DFT results

## wurtzite gallium nitride, silicon-vacancy pair (Si$_{Ga}$–v$_{Ga}$), at the energy minimum of the migration path
HSE results
remark: a rival form or path lies close; not checked against measurements
relaxation volume ΔV$_{rel}$ of the -2 charge state, Fermi energy at the valence band edge: -2.1 Å³
defect relaxation volume in charge state -2 at E$_F$ = E$_{CBM}$: -14.3 Å³

## Si(100)-(2×1), with one H on each dimer atom, reaction Mo(cht)(CO)3 → Mo(cht)(CO)2* + CO (Mo(cht)(CO)3 = tricarbonyl(cycloheptatriene)molybdenum), 1.18 nm² cell, gas at 10 Pa
transition-state theory on ωB97M-V//r²SCAN+rVV10 results
remark: r2SCAN+rVV10 missed its lab check on sticking probabilities; with estimated vibrations
Arrhenius activation energy for reaction from the adsorbed state (250 °C): 1.61 eV
log10(k/s⁻¹) from the adsorbed state at 250 °C: -2.5
common logarithm of the rate coefficient for the reverse process (per second) at 250 °C: 3.5
log10 of the reactive sticking probability at 250 °C: -14.9

## amorphous In-Zn oxide (In:Zn = 5:1), O atom (bonded to 2 In and 2 Zn; 3.16 Å from the defect) at an O vacancy holding one H (charge -1; as H on metal; the missing O was bonded to 3 In; nearest metals In at 1.9 Å, In at 2.0 Å, In at 2.4 Å, In at 2.7 Å and Zn at 4.0 Å)
r²SCAN results
remark: not checked against measurements; a learned potential made the glass; the structure isn't a minimum in HSE06; it may ionize in a larger cell; metals trap two of the electrons, and in HSE06 such forms are almost never as stable as charge +1; without the cell's charged background, about 0.2 eV higher per unit of positive charge; with the core hole its sign may differ
initial-state oxygen 1s core-electron binding energy minus its mean value in the film without defects: 0.15 eV
defect-induced initial-state shift in the O 1s binding energy of the same atom: -0.06 eV

## adsorption structure of TiCl$_4$ on bare, non-hydroxylated β-Mo$_2$N(001), undissociated, 0.69 molecules/nm²
r²SCAN+rVV10 results
remark: this method missed its lab check; the surface is metastable, as it has a lower form
ΔE$_{ads}$ (negative means binding): -4.66 eV

## the reaction Cu(acac)2* → Cu(acac)* + acac* on Al-terminated θ-CuAl2(001) precovered with 1.1 acac per nm², 1.83 nm² cell, acac: acetylacetonate
harmonic transition-state theory on RPBE//rev-vdW-DF2 results
remark: the barrier may be far too high, as the path may not begin at the reactant's lowest pose; the surface itself rearranges; may be too fast, as any rise to the separated fragments isn't counted
decadic logarithm of the reactive sticking coefficient at 300 °C in the absence of blocking by the layer: 0.0

## gas-phase dissociative ionization e⁻ + HfCl2(OEt) → HfCl2 + OEt⁺ (rearranged) + 2 e⁻
PBE0-D3(BJ)//ωB97X-D3(BJ) results
remark: not checked against measurements
E$_{th}$ (thermochemical, 0 K): 11.58 eV

## gaseous WCl5(SMe)
PBE0-D3(BJ) results
shortest center-to-ligand W-Cl distance: 2.272 Å
largest W-Cl separation between central W and a ligand Cl: 2.305 Å
d_W-S (central atom-ligand bond): 2.333 Å
intrinsic atomic orbital (IAO) charge of the central W atom: 1.26 e
atoms-in-molecules (AIM) charge of the central W atom: 2.48 e

## aluminum (Al) (space group Fm-3m, #225), densely packed step exposing a triangular microfacet (step B) on the (111) facet, non-reconstructed (553) vicinal slab, 1 ML step height, 10.7 Å terrace width
GGA-PBEsol results
reduction in step energy per period due to relaxation: 38 meV
excess broken bonds over the flat terrace per repeat unit of the step edge (bond length ≤ 3.41 Å): 2
period along the step edge: 2.84 Å
ledge height: 2.32 Å

## Cu (111), bare, reaction Hf(OtBu)4 → Hf(OtBu)3* + OtBu* (Hf(OtBu)4 = tetrakis(tert-butoxo)hafnium) at a full inhibitor layer of acetylacetone (enol) (bound by Hacac → C5H7O2* + ½ H2; 2.7 per nm²), in-plane cell area 1.48 nm²
r²SCAN+rVV10 results
remark: an unconfirmed saddle; the inhibitors move aside, over an unknown barrier
transition-state Hf–O distance (reacting atoms): 3.08 Å
transition-state O–Cu distance (reacting atoms): 1.96 Å

## Ta(NMe2)5 adsorbed on amorphous InGaZnO4 with 6.9 OH per nm², coverage 0.86 per nm², intact
HSE06-D3//r²SCAN+rVV10 results
remark: not checked against measurements; one small patch, and a learned potential made the glass; the surface is metastable, as it has a lower form; at best metastable, as a reacted form is lower in r2SCAN+rVV10
ΔE$_{ads}$ (negative means binding): -1.85 eV

## β-Si$_3$N$_4$(10-10) with respective NH$_2$ and NH surface densities of 4.5 and 4.5 nm⁻², reaction NH2* + aniline → NHPh* + NH3 (surface group's replacement), A$_{cell}$ = 1.32 nm²
transition-state theory on r²SCAN+rVV10 results
remark: not checked against measurements
log10(k/s⁻¹) from the adsorbed state at 100 °C: -10.4
log10(k/s⁻¹) from the adsorbed state at 200 °C: -5.4
log10(k/s⁻¹) from the adsorbed state at 300 °C: -2.2
log10(k/s⁻¹) from the adsorbed state at 400 °C: 0.1

## 2×1-reconstructed Si$_{0.5}$Ge$_{0.5}$(100) surface, one F per dimer atom, etch step F2(g) → F (on a further Si) + F (on its neighbour Si and a further Ge), with the surface's Si-Ge parted (the first reaction of F2 near the Si-Ge dimer bond of (*Ge)(*GeF)(*Si)SiF), bonded neighbors of one Si in the initial state: F (1.59 Å), Si (2.36 Å), Ge (2.39 Å), Ge (2.47 Å), lateral cell area 1.22 nm²
transition-state theory on HSE06-D3(BJ)//r²SCAN+rVV10 results
remark: r2SCAN+rVV10 missed its lab check on barriers; another bond may react more easily; one random arrangement of the alloy
log10 of the rate in s⁻¹ at which a free site reacts over the barrier with the gas at 1 Torr, 25 °C: -0.3
log10 of the rate in s⁻¹ at which a free site reacts over the barrier with the gas at 1 Torr, 250 °C: 1.1
log10 of the rate in s⁻¹ at which a free site reacts over the barrier with the gas at 1 Torr, 600 °C: 1.9

## a Si vacancy with added 2 H near the interface of SiO2 on 4H-SiC(11-20), 2.3 Å into the 4H-SiC from interface 1
r²SCAN results
remark: one site in one model; the same calculation in HSE06 missed its lab check
(-1/-2) charge transition level above the VBM of 4H-SiC: 1.96 eV

## clean Ge(111) 2×2 surface with Ge adatoms, reaction SiH2Cl2(g) → SiH2Cl* + Cl* (dissociative adsorption; SiH2Cl goes to the Ge rest atom and Cl to the Ge adatom) at an adatom and the nearest rest atom (bare Ge and bare Ge), in-plane supercell area 1.66 nm²
r²SCAN+rVV10 results
zero-point energy correction to the activation energy from the adsorbed state: -0.01 eV
ZPE(TS) − ZPE(separated reactants): -0.01 eV
zero-point vibrational contribution to ΔE$_{ads}$ in the pre-reaction state: 0.01 eV
difference in zero-point energy between the product and the separated reactants (product minus reactants): 0.01 eV

## AlH(CH$_3$)$_2$I(ads) → AlH(CH$_3$)$_2$(ads) + I(ads) on Al-terminated γ-TiAl(110)
optB88-vdW//rev-vdW-DF2 results
remark: the same calculation in rev-vdW-DF2 missed its lab check; an adsorbate has partly split; only an estimate, as no saddle converged
activation barrier relative to the adsorbed reactant: 0.21 eV

## platinum ad-atom on a single freestanding sheet of 2H-phase MoTe$_2$
dielectric-dependent range-separated hybrid r²SCAN results
preferred charge state when the Fermi level lies at the middle of the band gap: 0.00 e
only thermodynamically stable charge state: 0.00 e

## pseudomorphic V/Au(111)
rev-vdW-DF2 results
remark: the same calculation in r2SCAN+rVV10 missed its lab check on wetting; the program warned about an electronic state
monolayer binding energy per adatom, relative to atoms in vacuum, for the first ML (> 0 if bound): 4.34 eV

## freestanding (001)-oriented tetragonal HfO$_2$ (P42/nmc) thin film with a thickness of 12 cation layers, bare slab, Miller indices for a 3.6 × 3.6 × 5.2 Å cell
r²SCAN+rVV10 results
remark: not checked against measurements
surface stress σ$_s$ parallel to the 5.04 Å side of the cell (+ tensile, − compressive): 1.82 N/m
tension-positive surface stress at right angles to the cell's 5.04 Å side: 1.82 N/m
absolute off-diagonal component of the surface stress tensor, with one axis along the 5.04 Å cell edge: 5.84 N/m

## O-deficient, Sb-doped monoclinic Hf$_{0.5}$Zr$_{0.5}$O$_2$ (P21/c), 18.8% of cation sites holding Sb and 4.69% of O sites empty for charge neutrality, zero pressure, one Hf$_{13}$Zr$_{13}$Sb$_6$O$_{61}$ SQS
r²SCAN results
remark: not checked against measurements
ΔE relative to the polar Pca2_1 phase: -10.9 meV per formula unit

## cyclo[C(CH$_2$CH$_2$)CH(O)CHCHCHCH]_ad + O_ad → cyclo[C(CHCH$_2$)CH(O)CHCHCHCH]_ad + OH_ad on the (10-15) surface of Ru
harmonic transition-state theory on optB88-vdW//rev-vdW-DF2 results
remark: the same calculation in rev-vdW-DF2 missed its lab check on barriers; a lower path, on which other bonds change too, may exist
log10 of the forward rate constant in s⁻¹ at 200 °C, per site at unit coverages: -3.9
log10 of the forward rate constant in s⁻¹ at 300 °C, per site at unit coverages: -1.0
log10 of the forward rate constant in s⁻¹ at 400 °C, per site at unit coverages: 1.1
log10 of the reverse rate constant in s⁻¹ at 300 °C, per site at unit coverages: -3.5

## gaseous Ir(CO)2, name: dicarbonyliridium
ωB97M-V without VV10//ωB97X-D3(BJ) results
remark: not checked against measurements
orientationally averaged static electronic polarizability: 11.4 Å³

## a-SiN:H ([H] = 20 at.%, cell composition Si$_{44}$N$_{62}$H$_{26}$), reaction Si-H + H2 → Si-H + H2 of one molecule with one Si-H bond, one representative 1.48 Å bond, attacked Si coordinated by 1 H and 3 N, leaving H by 1 Si
PBE0-D3(BJ) on r²SCAN+rVV10 geometries results
remark: the glass is a bond-switching model
calculated Γ-point band gap of the cell before the molecule is introduced: 6.19 eV
calculated Γ-point band gap of the supercell in the pre-reaction complex: 6.20 eV
calculated zone-center band gap of the transition-state supercell: 5.87 eV
calculated Γ-point electronic gap of the cell in the reaction's final state: 6.19 eV

## amorphous SiO$_2$ with 4.1×10¹⁴ OH/cm², reaction O-H* + RuO4 → O-RuO3(OH)* at a full inhibitor layer of pivalic acid (bound by tBuCOOH + OH* → C5H9O2* + H2O; 2.8 per nm²), less one molecule per cell,, in-plane cell area 1.45 nm²
r²SCAN+rVV10 results
remark: one patch of a glass that a learned potential made; the slab has a lower form
shorter reacting H-O distance at the transition state: 1.10 Å
reacting H-O distance at the transition state (longer of two): 1.34 Å
transition-state Ru–O distance (reacting atoms): 2.26 Å

## Ti(HCl)(NH) on the N/Ti-terminated (100) surface of TiN
RPBE//rev-vdW-DF2 results
remark: the same calculation in rev-vdW-DF2 missed its lab check
energy of formation from Ti(s), HCl(g), NH$_3$(g) and H$_2$(g): 1.03 eV

## surface decomposition of WO$_2$* to WO* + O* on the Si termination of tetragonal-phase WSi$_2$(112)
r²SCAN+rVV10//rev-vdW-DF2 results
remark: this method puts whole depositions too far uphill; the surface itself rearranges
Δ$_r$E for separately adsorbed species: 0.24 eV

## nickel monoaluminide (NiAl) (space group Pm-3m, #221), freestanding 0.72 nm thick membrane with (100) surface orientation, made, 5 atomic planes, Al termination on each side, ordered O adsorption on the top surface at 6.1 atoms nm⁻², [011] transport at 300 K
RPBE on rescaled r²SCAN geometries results
remark: not checked against measurements; for the clean film: a slightly lower magnetic state may exist
G$_{bal}$/G$_{bal}$,clean along the same crystal direction: 0.693

## Σ9 (114)[1-10] symmetric tilt grain boundary in CsCl-type IrAl
r²SCAN results
radius of the largest empty sphere, measured to the nearest atom center: 2.15 Å

## amorphous TiO$_2$ with 4.1×10¹⁴ OH/cm², reaction MoCl5 → MoCl4* + Cl* at a full inhibitor layer of ethanol (bound by EtOH + OH* → C2H5O* + H2O; 4.1 per nm²), less one molecule per cell,, in-plane cell area 1.46 nm²
HSE06-D3(BJ)//r²SCAN+rVV10 results
remark: not checked against measurements; one patch of a glass that a learned potential made
reaction energy from the separated reactants to the adsorbed products: -2.23 eV

## Al$_7$BN$_8$ (space group Cm, #8), hafnium-on-aluminum substitution (Hf$_{Al}$), ordered-alloy cell, site 4b, N coordination number 4, mean interatomic distance to these N atoms 1.90 Å
DD-RSH-CAM results
d$_{min}$(Hf–N), q = -3: 2.05 Å
hafnium displacement from the lattice site in the -3 charge state: 0.16 Å

## tetragonal (P42/nmc) ZrO2 with Y on 12.5% of the cation sites and F on 6.25% of the anion sites, stress-free, one quasi-random Zr28Y4O60F4 cell
GGA-PBEsol results
remark: the same calculation in r2SCAN+rVV10 missed its lab check; the tetragonal cell is distorted, and is tetragonal only on average
average low-frequency dielectric constant at constant strain: 49.0
smallest principal component of the clamped static dielectric tensor: 21.9
intermediate principal static κ at fixed strain: 51.0
largest principal static dielectric constant at fixed strain: 74.2

## D022 niobium trialuminide, D0_22 structure
RPBE + Boltzmann transport results
remark: the same calculation in r2SCAN missed its lab check
phonon-limited electron mean free path at 295 K along the a axis, calculated as ρλ divided by the phonon-limited resistivity: 30.5 nm
EMFP at 295 K, ∥ c (ρλ product / phonon-limited resistivity): 25.4 nm
current-weighted electron mean free path along the a axis at 295 K: 38.6 nm
current-weighted electron mean free path along the c axis at 295 K: 38.5 nm

## O(2×1)/Mo(110) with threefold-hollow adsorption at θ_O = 0.5, surface Mo atom (bonded to O and 10 Mo, and to 2 F of the adsorbate; 1.1 Å below the adsorbate-free surface's top heavy atom) beside intact adsorbed MoF6, adsorption density 0.89 nm⁻²
r²SCAN on r²SCAN+rVV10 geometries results
remark: partly dissociated, with a bond stretched by over 18%; at best metastable, as a reacted form is lower; a bond of the surface opens
ground-state QTAIM charge of Mo: 0.59 e
final-state Bader charge of Mo, including the core-hole charge: 0.15 e